With r2SCAN meta-GGA, we obtain for monoclinic Li4Ag2Sb4S9 (C2/m, monoclinic) a ΔE_f of -0.6 eV per atom.